| Formula | Space group | System | Theory | Remark | Result |
|---|---|---|---|---|---|
| Cd3Zn4O7 | Cm | Mn substituting for Zn (site 3 of 4), 1 in 12 | GGA-PBEsol | doubtful: the moment doesn't fit the electron count, so bands are partly filled on this k-mesh | M_tot per cell 4.853 μB; largest atomic spin magnetic moment 3.819 μB |
| Mo2ReS5Te | Cm | sheet, 1 layer | HSE06+D3(BJ) | doubtful: it includes the strain energy of another functional's geometry | ΔHf -0.6 eV/atom |
| ordered Sn0.25Ge0.5Si0.25SeS | P2 | - | MS1 | - | V/N 28 Å³ per atom |
| ordered Ni2Sn0.5Si0.5O4 | F-43m | - | PBEsol+DMFT | - | largest paramagnetic-state d-shell local moment at long times 1.875 μB; largest instantaneous d-shell magnetic moment 1.908 μB |
| Ba2CuO2F | R-3m | Mg substituting for Cu, 1 in 7 | r²SCAN+rVV10 | - | M_tot per cell 1 μB; largest atomic spin magnetic moment 0.049 μB |
| Sc6As5Se | C2/m | (010) surface, 17.2 Å film | LDA | - | N(E) within ~0.2 eV of EF 0.311 states/eV per atom |
| LaPtGe2 | P21/m | - | r²SCAN | - | N(E) within ~0.4 eV of EF 0.366 states/eV per atom |
| IrNi5 | Amm2 | - | HSE | doubtful: it includes the strain energy of another functional's geometry | ΔHf 0.0 eV/atom |
| PtZn3 | - | (100)-cut slab, about 8 Å thick, with Pd for the outermost Pt | rev-vdW-DF2 | doubtful | N(E) within ~0.2 eV of EF 0.267 states/eV per atom |
| Y2CrAgC | P4/mmm | Zr dopant on an Y site, 1 in 12 | PBEsol+DMFT | - | largest paramagnetic-state d-shell local moment at long times 2.603 μB; largest instantaneous d-shell magnetic moment 3.034 μB |
| ordered TaPd9In0.5Ga1.5 | I4/mmm | - | HSE | - | calculated bandgap energy 0.0 eV |
| Ni2Zn3Sn2 | P6_3/mmc | neutral Ni vacancy defect (8-fold site), 42-atom cell, from the pure elements | SevenNet-l3i5 (machine-learned potential) | - | defect formation energy 0.8 eV |
| YRh2Zn3 | P6/mmm | Al substituting for Zn, 1 in 18 | GGA-PBEsol | - | N(E) within ~0.4 eV of EF 0.634 states/eV per atom |
| Ge2Si3C3 | Pm | Ga dopant on a Ge site (site 2 of 2), 1 in 8 | r²SCAN | - | cell length a 4.807 Å; unit-cell edge length b 3.143 Å; c 6.877 Å; average distance from the dopant site to its nearest neighbor 2.039 Å; ΔV/V (per-atom volumes) -0.260 % |
| Y8CuSe7 | I4/mmm | P dopant on a Se site (site 2 of 2), 1 in 14 | HSE | - | N(E) within ~0.4 eV of EF 0.375 states/eV per atom |
| HfTe3 | P2_1/m | Ta dopant on a Hf site, 1 in 8 | r²SCAN+rVV10 | - | cell length a 5.884 Å; unit-cell edge length b 3.885 Å; c 10.18 Å; average nearest-neighbor distance at the 8-coordinate dopant site 2.935 Å; ΔV/V (per-atom volumes) -0.648 % |